DFT results

Calculations on an O atom (bonded to 2 Ga and 2 Zn; to 2 Ga and 1 Zn without the defect; 2.77 Å from the defect) at an O vacancy holding one H (charge -1; as H on metal; the missing O was bonded to 2 Ga and 1 Zn; nearest metals Ga at 1.2 Å, Ga at 1.7 Å, Zn at 2.7 Å, Ga at 3.5 Å and Zn at 3.6 Å) in amorphous ternary oxide containing gallium and zinc in a mole ratio of 1 to 1 with r2SCAN meta-GGA (remark: not checked against measurements; a learned potential made the glass; metals trap two of the electrons; without the cell's charged background, about 0.2 eV higher per unit of positive charge; with the core hole its sign may differ) yield an initial-state ΔBE(O 1s) vs. the O mean in the defect-free film of -0.42 eV and an initial-state O 1s core-level shift (CLS) from the same atom's binding energy in the pristine structure of -0.10 eV.
Calculations on an O atom (bonded to 1 In and 2 Ga; 2.19 Å from the defect) at interstitial H (charge +1; as a hydroxyl; nearest metals Ga at 2.5 Å, In at 2.6 Å, Ga at 2.6 Å, In at 2.6 Å and Ga at 2.7 Å) in amorphous In-Ga oxide (In:Ga = 1:5) with r2SCAN meta-GGA (remark: not checked against measurements; a learned potential made the glass; without the cell's charged background, about 0.2 eV higher per unit of positive charge; with the core hole its sign may differ) yield an initial-state ΔBE(O 1s) vs. the O mean in the defect-free film of 0.34 eV and an initial-state O 1s core-level shift (CLS) from the same atom's binding energy in the pristine structure of 0.19 eV.
With r2SCAN meta-GGA, we obtain for an O atom (neighbours In at 2.01 Å (which has 5 O), In at 2.05 Å (5 O), In at 2.09 Å (5 O); 2.54 Å from the defect) at an O vacancy with one H 2.9 Å away (charge -1; as H on metal; the missing O was bonded to 2 In, 1 Ga and 1 Zn; the metals nearest to the vacant site are In at 1.4 Å, Ga at 1.7 Å, In at 2.5 Å, Zn at 2.5 Å and In at 3.6 Å) in a-InGaZnO (In:Ga:Zn = 3:1:1) (remark: not checked against measurements; a learned potential made the glass; metals trap two of the electrons, and in HSE06 such forms are almost never as stable as charge +1; without the cell's charged background, about 0.2 eV higher per unit of positive charge; with the core hole its sign may differ) an initial-state ΔBE(O 1s) vs. the O mean in the defect-free film of -0.64 eV and an initial-state O 1s core-level shift (CLS) from the same atom's binding energy in the pristine structure of -0.54 eV.
Calculations on an O atom (bonded to 4 Zn; 3.09 Å from the defect) at an O vacancy (charge 0; the missing O was bonded to 4 Zn; nearest metals Zn at 1.6 Å, Zn at 1.7 Å, Zn at 1.7 Å, Zn at 2.0 Å and Zn at 3.1 Å) in amorphous ternary oxide containing gallium and zinc in a mole ratio of 1 to 5 with r2SCAN meta-GGA (remark: not checked against measurements; a learned potential made the glass; with the core hole its sign may differ) yield an initial-state ΔBE(O 1s) vs. the O mean in the defect-free film of 0.09 eV and an initial-state O 1s core-level shift (CLS) from the same atom's binding energy in the pristine structure of 0.06 eV.
With r2SCAN meta-GGA, we obtain for an O atom (bonded to 2 In and 1 Ga; 3.06 Å from the defect) at interstitial H (charge +1; as a hydroxyl; nearest metals In at 2.5 Å, Ga at 2.7 Å, In at 2.7 Å, In at 2.8 Å and Ga at 2.9 Å) in amorphous ternary oxide containing indium and gallium in a mole ratio of 1 to 1 (remark: not checked against measurements; a learned potential made the glass; without the cell's charged background, about 0.2 eV higher per unit of positive charge; with the core hole its sign may differ) an initial-state ΔBE(O 1s) vs. the O mean in the defect-free film of -0.34 eV and an initial-state O 1s core-level shift (CLS) from the same atom's binding energy in the pristine structure of 0.08 eV.
With r2SCAN meta-GGA, we obtain for an O atom (bonded to 1 Ga and 2 Zn; to 2 Ga and 2 Zn without the defect; 3.07 Å from the defect) at interstitial H (charge +1; as a hydroxyl; nearest metals Zn at 2.4 Å, Zn at 2.5 Å, Ga at 2.6 Å, Zn at 2.7 Å and Ga at 3.0 Å) in amorphous ternary oxide containing gallium and zinc in a mole ratio of 2 to 1 (remark: not checked against measurements; a learned potential made the glass; includes a lasting rearrangement of the glass; without the cell's charged background, about 0.2 eV higher per unit of positive charge; with the core hole its sign may differ) an initial-state ΔBE(O 1s) vs. the O mean in the defect-free film of -0.14 eV and an initial-state O 1s core-level shift (CLS) from the same atom's binding energy in the pristine structure of -0.07 eV.
Calculations on an O atom (bonded to 2 Ga and 1 Zn; 3.60 Å from the defect) at interstitial H (charge -1; as H on metal; nearest metals Ga at 1.6 Å, Zn at 2.0 Å, Ga at 3.1 Å, Zn at 3.1 Å and Zn at 3.2 Å) in amorphous ternary oxide containing gallium and zinc in a mole ratio of 5 to 1 with r2SCAN meta-GGA (remark: not checked against measurements; a learned potential made the glass; usually not the lowest form at this charge; includes a lasting rearrangement of the glass; without the cell's charged background, about 0.2 eV higher per unit of positive charge; with the core hole its sign may differ) yield an initial-state ΔBE(O 1s) vs. the O mean in the defect-free film of -0.21 eV and an initial-state O 1s core-level shift (CLS) from the same atom's binding energy in the pristine structure of -0.10 eV.
Calculations on an O atom (bonded to 2 In, 1 Ga and 1 Zn; to 1 In, 1 Ga and 1 Zn without the defect; 2.54 Å from the defect) at an O vacancy with one H 2.0 Å away (charge -1; as H on metal; the missing O was bonded to 1 In and 2 Ga; the metals nearest to the vacant site are Ga at 1.5 Å, In at 1.6 Å, Ga at 2.3 Å, Ga at 3.3 Å and Zn at 3.6 Å) in a-InGaZnO (In:Ga:Zn = 1:4:1) with r2SCAN meta-GGA (remark: not checked against measurements; a learned potential made the glass; metals trap two of the electrons, and in HSE06 such forms are almost never as stable as charge +1; without the cell's charged background, about 0.2 eV higher per unit of positive charge; with the core hole its sign may differ) yield an initial-state ΔBE(O 1s) vs. the O mean in the defect-free film of -0.12 eV and an initial-state O 1s core-level shift (CLS) from the same atom's binding energy in the pristine structure of 0.04 eV.
Calculations on an O atom (of a hydroxyl; neighbours Zn at 1.99 Å (which has 4 O), In at 2.15 Å (5 O), Zn at 2.32 Å (5 O); H at 0.987 Å; 0.99 Å from the defect) at interstitial H (charge +1; as a hydroxyl; nearest metals Zn at 2.3 Å, Zn at 2.4 Å, In at 2.7 Å, Zn at 2.9 Å and In at 2.9 Å) in amorphous In-Zn oxide (In:Zn = 2:1) with r2SCAN meta-GGA (remark: not checked against measurements; a learned potential made the glass; without the cell's charged background, about 0.2 eV higher per unit of positive charge; with the core hole its sign may differ) yield an initial-state ΔBE(O 1s) vs. the O mean in the defect-free film of 1.12 eV and an initial-state O 1s core-level shift (CLS) from the same atom's binding energy in the pristine structure of 1.38 eV.
Calculations on an O atom (bonded to 3 Ga; 3.39 Å from the defect) at interstitial H (charge +1; as a hydroxyl; nearest metals Ga at 2.4 Å, Ga at 2.5 Å, Ga at 2.7 Å, Ga at 3.0 Å and Ga at 3.5 Å) in amorphous-phase Ga₂O₃ with r2SCAN meta-GGA (remark: not checked against measurements; a learned potential made the glass; includes a lasting rearrangement of the glass; without the cell's charged background, about 0.2 eV higher per unit of positive charge; with the core hole its sign may differ) yield an initial-state ΔBE(O 1s) vs. the O mean in the defect-free film of 0.17 eV and an initial-state O 1s core-level shift (CLS) from the same atom's binding energy in the pristine structure of 0.02 eV.
With r2SCAN meta-GGA, we obtain for an O atom (bonded to 2 Ga and 1 Zn; 3.00 Å from the defect) at an O vacancy (charge 0; the missing O was bonded to 1 In, 1 Ga and 2 Zn; nearest metals In at 1.7 Å, Zn at 1.9 Å, Zn at 2.2 Å, Ga at 2.6 Å and In at 3.6 Å) in amorphous In-Ga-Zn oxide (In:Ga:Zn = 3:2:1) (remark: not checked against measurements; a learned potential made the glass; includes a lasting rearrangement of the glass; with the core hole its sign may differ) an initial-state ΔBE(O 1s) vs. the O mean in the defect-free film of 0.22 eV and an initial-state O 1s core-level shift (CLS) from the same atom's binding energy in the pristine structure of 0.13 eV.
Calculations on an O atom (bonded to 1 In and 3 Ga; to 1 In and 2 Ga without the defect; 2.40 Å from the defect) at an O vacancy with one H 2.7 Å away (charge -1; as H on metal; the missing O was bonded to 1 In and 2 Ga; the metals nearest to the vacant site are Ga at 0.8 Å, In at 2.3 Å, Ga at 2.8 Å, Ga at 3.2 Å and Ga at 3.5 Å) in amorphous ternary oxide containing indium and gallium in a mole ratio of 1 to 2 with r2SCAN meta-GGA (remark: not checked against measurements; a learned potential made the glass; metals trap two of the electrons, and in HSE06 such forms are almost never as stable as charge +1; without the cell's charged background, about 0.2 eV higher per unit of positive charge; with the core hole its sign may differ) yield an initial-state ΔBE(O 1s) vs. the O mean in the defect-free film of -0.03 eV and an initial-state O 1s core-level shift (CLS) from the same atom's binding energy in the pristine structure of 0.20 eV.
With r2SCAN meta-GGA, we obtain for an O atom (bonded to 1 In and 3 Zn; 2.71 Å from the defect) at an O vacancy holding two H (charge 0; as two H on metals; the missing O was bonded to 1 In and 3 Zn; nearest metals Zn at 1.9 Å, Zn at 2.0 Å, In at 2.1 Å, Zn at 2.7 Å and Zn at 2.9 Å) in amorphous ternary oxide containing indium and zinc in a mole ratio of 1 to 2 (remark: not checked against measurements; a learned potential made the glass; with the core hole its sign may differ) an initial-state ΔBE(O 1s) vs. the O mean in the defect-free film of 0.38 eV and an initial-state O 1s core-level shift (CLS) from the same atom's binding energy in the pristine structure of 0.30 eV.
Calculations on an O atom (bonded to 1 In, 1 Ga and 2 Zn; 2.62 Å from the defect) at an O vacancy with one H 4.0 Å away (charge +1; as H on metal; the missing O was bonded to 1 In and 2 Zn; the metals nearest to the vacant site are Zn at 1.8 Å, In at 2.2 Å, Zn at 2.3 Å, In at 2.8 Å and Ga at 3.1 Å) in amorphous InGaZnO4 (cooled at 270 K/ps) with r2SCAN meta-GGA (remark: not checked against measurements; a learned potential made the glass; includes a lasting rearrangement of the glass; without the cell's charged background, about 0.2 eV higher per unit of positive charge; with the core hole its sign may differ) yield an initial-state ΔBE(O 1s) vs. the O mean in the defect-free film of 0.23 eV and an initial-state O 1s core-level shift (CLS) from the same atom's binding energy in the pristine structure of -0.13 eV.
With r2SCAN meta-GGA, we obtain for an O atom (bonded to 3 In and 1 Zn; 3.72 Å from the defect) at an O vacancy with one H 2.8 Å away (charge -1; as H on metal; the missing O was bonded to 3 In; the metals nearest to the vacant site are In at 1.5 Å, In at 1.9 Å, In at 2.3 Å, In at 2.8 Å and In at 3.4 Å) in amorphous ternary oxide containing indium and zinc in a mole ratio of 5 to 1 (remark: not checked against measurements; a learned potential made the glass; metals trap two of the electrons, and in HSE06 such forms are almost never as stable as charge +1; without the cell's charged background, about 0.2 eV higher per unit of positive charge; with the core hole its sign may differ) an initial-state ΔBE(O 1s) vs. the O mean in the defect-free film of -0.10 eV and an initial-state O 1s core-level shift (CLS) from the same atom's binding energy in the pristine structure of 0.18 eV.
Calculations on an O atom (bonded to 3 In; 2.66 Å from the defect) at an O vacancy with one H 3.6 Å away (charge -1; as H on metal; the missing O was bonded to 3 In and 1 Zn; the metals nearest to the vacant site are In at 1.7 Å, In at 2.0 Å, In at 2.3 Å, In at 3.5 Å and In at 3.9 Å) in a-InGaZnO (In:Ga:Zn = 10:1:1) with r2SCAN meta-GGA (remark: not checked against measurements; a learned potential made the glass; it may ionize in a larger cell; metals trap two of the electrons, and in HSE06 such forms are almost never as stable as charge +1; without the cell's charged background, about 0.2 eV higher per unit of positive charge; with the core hole its sign may differ) yield an initial-state ΔBE(O 1s) vs. the O mean in the defect-free film of -0.12 eV and an initial-state O 1s core-level shift (CLS) from the same atom's binding energy in the pristine structure of -0.13 eV.
Calculations on an O atom (bonded to 1 In and 3 Zn; 3.96 Å from the defect) at interstitial H (charge -1; as a hydroxyl; nearest metals Zn at 2.4 Å, In at 2.6 Å, Ga at 2.6 Å, Ga at 2.6 Å and Zn at 2.7 Å) in a-InGaZnO (In:Ga:Zn = 1:3:6) with r2SCAN meta-GGA (remark: not checked against measurements; a learned potential made the glass; metals trap two of the electrons, and in HSE06 such forms are almost never as stable as charge +1; without the cell's charged background, about 0.2 eV higher per unit of positive charge; with the core hole its sign may differ) yield an initial-state ΔBE(O 1s) vs. the O mean in the defect-free film of 0.17 eV and an initial-state O 1s core-level shift (CLS) from the same atom's binding energy in the pristine structure of 0.02 eV.
With r2SCAN meta-GGA, we obtain for an O atom (bonded to 1 In, 1 Ga and 1 Zn; 2.86 Å from the defect) at an O vacancy (charge 0; the missing O was bonded to 1 Ga and 2 Zn; nearest metals Ga at 1.4 Å, Zn at 1.5 Å, Zn at 2.1 Å, Zn at 3.1 Å and In at 3.5 Å) in a-InGaZnO (In:Ga:Zn = 2:1:3) (remark: not checked against measurements; a learned potential made the glass; with the core hole its sign may differ) an initial-state ΔBE(O 1s) vs. the O mean in the defect-free film of -0.29 eV and an initial-state O 1s core-level shift (CLS) from the same atom's binding energy in the pristine structure of -0.01 eV.
Calculations on an O atom (bonded to 2 Ga and 1 Zn; 3.34 Å from the defect) at an O vacancy (charge 0; the missing O was bonded to 2 In and 1 Ga; nearest metals Zn at 1.5 Å, Ga at 1.8 Å, In at 2.2 Å, In at 2.4 Å and In at 3.7 Å) in a-InGaZnO (In:Ga:Zn = 1:2:1) with r2SCAN meta-GGA (remark: not checked against measurements; a learned potential made the glass; with the core hole its sign may differ) yield an initial-state ΔBE(O 1s) vs. the O mean in the defect-free film of 0.39 eV and an initial-state O 1s core-level shift (CLS) from the same atom's binding energy in the pristine structure of 0.16 eV.